DFT results

With ωB97M-V/C-PCM//B3LYP-D4, we obtain for the Si(SiH$_{3}$)$_{2}$(OH)-H + H$_{2}$O$_{2}$ + HCl reaction in water oxidizing the Si-H bond (silicon cluster model) (+3 explicit H2O, [preassociated etchant] = 1 M, stepwise oxidation) (remark: this method missed its lab check) a Gibbs energy of the reactant complex relative to the separated reactants (25 °C) of 23.5 kJ/mol, a Gibbs energy of the first transition state relative to the separated reactants (Si-O forms and H transfer, 25 °C) of 38.8 kJ/mol, a Gibbs energy of the first intermediate relative to the separated reactants (adduct, 25 °C) of 35.9 kJ/mol, a Gibbs energy of the second transition state relative to the separated reactants (H transfer, 25 °C) of 41.3 kJ/mol, a Gibbs energy of the second intermediate relative to the separated reactants (adduct, 25 °C) of 32.9 kJ/mol and a Gibbs energy of the third transition state relative to the separated reactants (H-O forms, Si-H breaks, O-O breaks and 3 H transfers, 25 °C) of 98.0 kJ/mol.